First-principles data

H/Si(100)-(2×1) at 1 ML coverage (one H on each dimerized Si), band of the symmetric stretch of H bonded to two B (the lower in wavenumber of 2 such; one mode per cell) at the reacting site after the step Si-H* + B2H6 → Si-B2H5* + H2, 1.2 nm² per periodic cell
functional: rev-vdW-DF2
remark: not checked against measurements; the product may have lower forms
infrared intensity (per cell, field normal to the surface): 0.1 km/mol

(NH2 + H)/GaN(10-10) at full coverage (one NH2 atop each surface Ga, one H atop each surface N), band of the N-H stretch of weakly hydrogen-bonded NH bonded to Ga and Si (one mode per cell) at the reacting site after the step N-H* + SiMe3(NMe2) → N-SiMe3* + HNMe2, 1.0 nm² per periodic cell
functional: DFT-PBEsol
remark: not checked against measurements; another conformer than in r2SCAN+rVV10; the product may have lower forms; rough, from few k-points
infrared intensity (per cell, summed over both in-plane directions): 24 km/mol

α-cristobalite SiO2(101) slab bearing 4.9 single silanols (≡Si-OH) per square nanometer of surface, band of the antisymmetric N-H stretch of NH2 bonded to Hf (one mode per cell) at the reacting site after the step O-HfI3* + NH3 → O-HfI2(NH2)* + HI (earlier: HfI4 binds at O-H and loses I as HI), 1.6 nm² per periodic cell
functional: DFT-PBEsol
remark: not checked against measurements; another conformer than in r2SCAN+rVV10; the product may have lower forms; rough, from few k-points
infrared intensity (per cell, summed over both in-plane directions): 4.9 km/mol

hydroxylated (-111) surface of monoclinic HfO2 with 2.3 terminal OH/nm² and 2.3 bridging OH/nm², band of the rock of CH2 bonded to C and Ga (3 modes per cell) at the reacting site after the step O-H* + GaEt3 → O-GaEt2* + C2H6, 1.3 nm² per periodic cell
functional: r2SCAN+rVV10
remark: not checked against measurements; the product may have lower forms
infrared intensity (per cell, field normal to the surface): 130 km/mol

ZB ZnS(110) at a coverage of 1 H2S per top-layer Zn (2/3 as H2S*, 1/3 as SH* + H*), band of the scissor of SH2 bonded to Zn (2 modes per cell) at the reacting site after the step S-H* + HfCl4 → S-HfCl3* + HCl, 1.2 nm² per periodic cell
functional: DFT-PBEsol
remark: not checked against measurements; the product may have lower forms; rough, from few k-points
infrared intensity (per cell, summed over both in-plane directions): 100 km/mol

hydroxylated m-ZrO2(-111) with 4.5 bridging OH/nm², band of the Hf-O stretch of O bonded to Hf and Zr (one mode per cell) at the reacting site after the step O-HfCl3* + H2O → O-HfCl2(OH)* + HCl (earlier: HfCl4 binds at O-H and loses Cl as HCl), 1.3 nm² per periodic cell
functional: rev-vdW-DF2
remark: not checked against measurements; the product may have lower forms
infrared intensity (per cell, field normal to the surface): 8.2 km/mol

amorphous InGaZnO4 with 6.9 OH per nm², band of the bend of OH bonded to Ga (the lower in wavenumber of 2 such; one mode per cell) at the reacting site before the step O-H* + Si(OEt)4 → O-Si(OEt)3* + EtOH, 1.2 nm² cell
functional: r2SCAN+rVV10
remark: not checked against measurements; one small patch, and a learned potential made the glass
infrared intensity (per cell, field normal to the surface): 27 km/mol

uncovered (0001) face of ruthenium, band of the up-and-down vibration of H bonded to three Ru (one mode per cell) at the reacting site after the step aniline → NHPh* + H* (aniline dissociates at a bond to H), 1.0 nm² per periodic cell
functional: rev-vdW-DF2
remark: not checked against measurements; the product may have lower forms
infrared intensity (per cell, field normal to the surface): 0.2 km/mol

β-Si3N4(0001) surface terminated with 6.0 NH2 and 6.0 NH per nm², band of the antisymmetric Mo-C stretch of C bonded to Mo and O (3 modes per cell) at the reacting site after the step Mo(CO)6 → Mo(CO)5* + CO, 1.5 nm² per periodic cell
functional: r2SCAN+rVV10
remark: not checked against measurements; the product may have lower forms; less sure, as it couples to atoms that were held
infrared intensity (per cell, field normal to the surface): 1.0 km/mol

uncovered (111) face of aluminum, band of the Ru-C stretch of C bonded to O and Ru (mixed with the skeletal bend at C bonded to three C and Ru; skeletal bend at Ru bonded to three Al and six C; one mode per cell) at the reacting site after the step Ru(dmbd)(CO)3 → Ru(dmbd)(CO)2* + CO* (dmbd = 2,3-dimethylbutadiene), 1.1 nm² per periodic cell
functional: r2SCAN+rVV10
remark: not checked against measurements; the product may have lower forms
infrared intensity (per cell, field normal to the surface): 1.9 km/mol

bare Ge(100), with buckled dimers (p(2×2)), band of the antisymmetric N-C stretch of CH3 bonded to N (mixed with the rock of CH3 bonded to N; the lower in wavenumber of 2 such; one mode per cell) at the reacting site after the step Hf(NMe2)4 → Hf(NMe2)3* + NMe2*, 1.3 nm² cell
functional: DFT-PBEsol
remark: not checked against measurements; another conformer than in r2SCAN+rVV10; the product may have lower forms
infrared intensity (per cell, field normal to the surface): 0.2 km/mol

Si0.5Ge0.5(100) with OH on the Si atom and H on the Ge atom of every dimer, alternating sides along the row, band of the Si-O stretch of OH bonded to Si (mixed with the motion of the slab's own bonds; bend of OH bonded to Si; 2 modes per cell) at the reacting site after the step O-H* + HfCl4 → O-HfCl3* + HCl, 1.2 nm² per periodic cell
functional: r2SCAN+rVV10
remark: not checked against measurements; one random arrangement of the alloy; the product may have lower forms
infrared intensity (per cell, field normal to the surface): 0.1 km/mol

hydroxyl-terminated α-Al2O3(0001) (15.3 μ-OH/nm²), band of the bend of OH bonded to two Al (the 2nd highest in wavenumber of 4 such; one mode per cell) at the reacting site after the step O-SiMe3* + ZnEt2 → O-ZnEt* + SiMe3Et (earlier: SiMe3(NMe2) binds at O-H and loses NMe2 as HNMe2), 1.4 nm² per periodic cell
functional: DFT-PBEsol
remark: not checked against measurements; another conformer than in r2SCAN+rVV10; the product may have lower forms
infrared intensity (per cell, field normal to the surface): 26 km/mol

uncovered (111) face of iridium, band of the rock of CH2 bonded to two C (mixed with the rock of CH3 bonded to C; the higher in wavenumber of 2 such; one mode per cell) at the reacting site after the step Ru(EtCp)2 → C14H17Ru* + H* (Ru(EtCp)2 dissociates at a C-H bond of an ethyl's CH3), 1.0 nm² per periodic cell
functional: rev-vdW-DF2
remark: not checked against measurements; the product may have lower forms
infrared intensity (per cell, field normal to the surface): 0.0 km/mol

bare InAs(110) surface, band of the In-O stretch of O bonded to In and Mo (mixed with the skeletal bend at Mo bonded to As, Cl and two O; skeletal bend at In bonded to three As and O; one mode per cell) at the reacting site after the step MoO2Cl2 → MoO2Cl* + Cl*, 1.6 nm² per periodic cell
functional: DFT-PBEsol
remark: not checked against measurements; the product may have lower forms; rough, from few k-points
infrared intensity (per cell, summed over both in-plane directions): 67 km/mol

uncovered (110) face of molybdenum, band of the symmetric C-H stretch of CH3 bonded to N (one mode per cell) at the reacting site after the step NMe2* → MeN=CH2* + H* (earlier: NMe2 is adsorbed alone), 1.1 nm² per periodic cell
functional: r2SCAN+rVV10
remark: not checked against measurements; the product may have lower forms
infrared intensity (per cell, field normal to the surface): 21 km/mol

(NH2 + H)/AlN(10-10) at full coverage (one NH2 atop each surface Al, one H atop each surface N), band of the antisymmetric Al-N stretch of NH bonded to three Al (9 modes per cell), 0.9 nm² per periodic cell
functional: r2SCAN+rVV10
remark: not checked against measurements
infrared intensity (per cell, field normal to the surface): 2.8 km/mol

uncovered (111) face of rhodium, band of the skeletal bend at CH bonded to two C and Rh (mixed with the antisymmetric Rh-C stretch of CH bonded to two C and Rh; Rh-C stretch of CH bonded to two C and Rh; the 3rd highest in wavenumber of 3 such; one mode per cell) at the reacting site before the step C5H5* + H* → CpH (earlier: CpH dissociates at a bond to H), 1.0 nm² per periodic cell
functional: rev-vdW-DF2
remark: not checked against measurements
infrared intensity (per cell, field normal to the surface): 0.0 km/mol